DFT results

| formula | symmetry | functional | average distance from Ag to its 2 nearest neighbors [Å] |
|---|---|---|---|
| triclinic Rb$_3$AgAu$_2$C$_6$N$_6$ | P$\bar{1}$, triclinic | GGA-PBE | 2.038 |